Calculated properties

Within r2SCAN meta-GGA, Al₂In₄N₃P₃ [Cm] is found to have an a-axis length of 6.422 angstrom, a lattice constant b of 11.13 angstrom and a length of lattice vector c of 6.163 angstrom. Within r2SCAN meta-GGA, Si substituting for Al in BaLaAlS4 [P21/m] (1 in 4) is found to have an a-axis length of 6.721 angstrom, a lattice constant b of 6.662 angstrom, a length of lattice vector c of 8.486 angstrom, a ⟨d⟩ from the doped site to its 4 NNs of 2.122 angstrom and a per-atom volume change ΔV/V_0 of -1.118 %. A Sb dopant on a S site (site 1 of 6) in ordered Cd₀.₁₂₅Zn₀.₈₇₅S₀.₇₅Se₀.₂₅ [Cm] (1 in every 12 substituted) was studied in r2SCAN meta-GGA, where its a-axis length equals 26.74 angstrom, its lattice constant b equals 3.918 angstrom, its length of lattice vector c equals 6.778 angstrom, its ⟨d⟩ from the doped site to its 4 NNs equals 2.592 angstrom and its per-atom volume change ΔV/V_0 equals 2.295 %. Within GGA-PBEsol, a Gd dopant on an Y site in RhYSr₃O₆ [R-3c] (1 in every 4 substituted) is found to have an a-axis length of 9.700 angstrom, a length of lattice vector c of 11.27 angstrom, a ⟨d⟩ from the doped site to its 6 NNs of 2.289 angstrom and a per-atom volume change ΔV/V_0 of 0.258 %. Sn₂Co₃ [R-3m] was studied in r2SCAN meta-GGA, where its a-axis length equals 5.298 angstrom and its length of lattice vector c equals 19.44 angstrom. A Mn dopant on a Mo site (site 1 of 2) in GaMo₂C [R3m] (x_Mn = 12.5%) was studied in GGA-PBEsol, where its a-axis length equals 2.998 angstrom, its length of lattice vector c equals 19.64 angstrom, its ⟨d⟩ from the doped site to its 3 NNs equals 2.001 angstrom and its per-atom volume change ΔV/V_0 equals -1.454 %. Within GGA-PBEsol, a S dopant on a Te site (site 1 of 2) in HgPb₅Te₆ [C2/m] (1 in every 24 substituted) is found to have an a-axis length of 7.785 angstrom, a lattice constant b of 13.49 angstrom, a length of lattice vector c of 7.842 angstrom, a ⟨d⟩ from the doped site to its 6 NNs of 3.087 angstrom and a per-atom volume change ΔV/V_0 of -0.633 %. Within r2SCAN+D3(BJ), a Rh dopant on a Te site in InSiTe₃ [P-31m] (1 in every 18 substituted) is found to have an a-axis length of 6.960 angstrom, a length of lattice vector c of 7.206 angstrom, an average distance from the impurity site to its closest neighbour of 2.419 angstrom and a per-atom volume change ΔV/V_0 of -2.456 %.